First-principles data

Within DFT (r2SCAN), Al₂Li₈S₇ (space group P-1, No. 2) is found to have a bulk modulus B of 34 GPa.

W₅TaNa₂N₈ (space group P6₃/mmc, No. 194) was studied in DFT (r2SCAN), where its bulk modulus B equals 252 GPa.

Within DFT (r2SCAN), potassium gallium disulfide (KGaS₂) (space group I-42d, No. 122) is found to have a bulk modulus B of 34 GPa.

PdNi₂Ta (space group P2₁/m, No. 11) was studied in DFT (r2SCAN), where its bulk modulus B equals 237 GPa.

cupric chromate (CuCrO₄) (space group Pnma, No. 62) was studied in r2SCAN+rVV10, where its bulk modulus B equals 66 GPa.

TaTi₃O₃N (space group P4mm, No. 99) was studied in DFT (r2SCAN), where its bulk modulus B equals 225 GPa.

Within DFT (r2SCAN), SrPd2Si2 (space group I4/mmm) is found to have a bulk modulus B of 100 GPa.

MgZnAl2O5 (space group P3m1) was studied in DFT (r2SCAN), where its bulk modulus B equals 189 GPa.

Within DFT (r2SCAN), HfZrO2S2 (space group P21) is found to have a bulk modulus B of 147 GPa.

BiBa₂KI₂ (space group P-3m1, No. 164) was studied in r2SCAN+rVV10, where its bulk modulus B equals 19 GPa.

Within r2SCAN+rVV10, Si₁₃Se₂ (space group P-4m2, No. 115) is found to have a bulk modulus B of 54 GPa.

RhNb₃ (space group P4/mmm, No. 123) was studied in DFT (r2SCAN), where its bulk modulus B equals 201 GPa.

Within r2SCAN+rVV10, AgMg₂Sc₂ (space group I4/mmm, No. 139) is found to have a bulk modulus B of 58 GPa.

Within DFT (r2SCAN), TlSr2RhNb2O9 (space group P-3m1) is found to have a bulk modulus B of 185 GPa.

GaTlK₂Te₄ (space group I-42m, No. 121) was studied in r2SCAN+rVV10, where its bulk modulus B equals 22 GPa.

Al₄Ca₇Ge₆ (space group Cmmm, No. 65) was studied in DFT-PBEsol, where its bulk modulus B equals 52 GPa.